Computed values

DFT-r2SCAN run on MgSc2O4 in Cmcm finished: mass density = 3.89 g/cc, E_hull (compound itself excluded from the hull) = 135 meV atom⁻¹, cohesive energy (E_coh) = 6.48 eV/atom